We ran HSE12s on GdNi4As2(001) surface (P4_2/mnm, no. 136) (9.3 Å slab) and found that its calculated band gap E_g is 0.00 eV.